{"compound": "Fe₁₁MoY", "space_group": "Imm2", "method": "r2SCAN+DMFT at 600 K with a fixed double counting", "magnetic-ion PDOS normalized to the total DOS at the poorer DMFT gap edge (0 when the gap is absent or determined by a wide band) [%]": 0.00, "mean long-time local moment on iron in dynamical mean-field theory [Bohr magnetons]": 1.22}
{"compound": "CdVO3", "space_group": "Pnma", "method": "r2SCAN+U", "B_0 [GPa]": 94}
{"compound": "Ca₂SrN₂", "space_group": "P3̄m1", "method": "diffusion Monte Carlo on cohesion (with LDA's fixed nodes)", "DMC cohesive energy [eV atom⁻¹]": 3.76}
{"compound": "double perovskite tricalcium tellurate", "system": "(001)-oriented surface", "method": "r2SCAN+rVV10", "γ_surf [J/m²]": 1.46}
{"compound": "NiDy₃Si₂", "space_group": "Pnma", "method": "PBEsol+DMFT at 600 K with a fixed double counting, paramagnetic", "remark": "4f levels left out; 4f moments left out", "calculated paramagnetic-phase band gap from dynamical mean-field theory [eV]": 0.0, "correlation-induced mass enhancement calculated with DMFT": 1.03, "DMFT Sommerfeld coefficient per mole of formula units [mJ/(mol K²)]": 11.3, "equal-time local moment from DMFT [Bohr magnetons]": 1.019, "long-time μ_loc (DMFT) [Bohr magnetons]": 0.03}
{"compound": "CdAg₂GeSe₄", "space_group": "I4̄", "method": "r2SCAN", "magnetic moment [μB/atom]": 0.00}
{"compound": "Cu2MgSiSeS3", "space_group": "Pmn21", "method": "r2SCAN", "clamped-ion permittivity ε_∞ computed with the r2SCAN functional": 6.32}
{"compound": "Zr5Co19P12", "space_group": "P-62m", "method": "r2SCAN", "mass density [g/cm^3]": 7.55, "decomposition energy ΔE_d (compound minus competing phases) [meV per atom]": -27, "crystal binding energy relative to isolated atoms [eV atom⁻¹]": 5.26, "total DOS at the Fermi energy [per eV per atom]": 0.42}
{"compound": "Ge₃Te₂Se", "space_group": "P3̄m1", "system": "(101̄0)-oriented surface", "method": "r2SCAN+rVV10", "γ_surf [J/m²]": 0.40}
{"compound": "Bi₂Ba₂O₅", "space_group": "P2₁/c", "method": "r2SCAN", "O₂ release energy [eV per molecule]": 5.05, "mass loss as O₂ in the first decomposition step [%]": 2.1}
{"compound": "Mo₂Y₅O₁₂", "space_group": "C2/m", "system": "(111̄)-oriented surface", "method": "r2SCAN", "γ_surf [J/m²]": 1.28}
{"compound": "hydrated lime-II", "method": "derived from diffusion Monte Carlo on cohesion (with LDA's fixed nodes) and from the RPA on formation and cohesion (on r2SCAN's orbitals)", "amount by which the random phase approximation underestimates the cohesive energy [eV atom⁻¹]": 0.19}